Computed values

r²SCAN run on Ag2AlGeS4 (I-4) finished: dNN(Al–S) = 2.26 Å, dNN(Ge–S) = 2.42 Å, dNN(Ag–S) = 2.55 Å
r²SCAN run on tetragonal Mg₃In₄Al (I4/mmm) finished: average Bader volume of Mg = 8.0 Å3, average Bader volume of In = 33.0 Å3, average Bader volume of Al = 22.5 Å3
r²SCAN run on monoclinic V₂NiGe (P2₁/m) finished: elastic constant C11 = 252 GPa, elastic constant C12 = 98.5 GPa, elastic constant C13 = 111 GPa, elastic constant C22 = 286 GPa, elastic constant C23 = 111 GPa, elastic constant C33 = 306 GPa
r²SCAN run on monoclinic La₃Y₂TaN₆ (C2/m) finished: R at λ = 450 nm = 24 %, R at λ = 550 nm = 21 %, R at λ = 633 nm = 13 %, R at λ = 650 nm = 11 %